Simulation summary

4H-SiC, interstitial Ni atom (Niᵢ); HSE06; distance between Ni and its nearest neighbor C in the +2 charge state 2.08 Å; distance between Ni and its nearest neighbor C in the +1 charge state 1.93 Å; distance between Ni and its nearest neighbor C in the 0 charge state 1.98 Å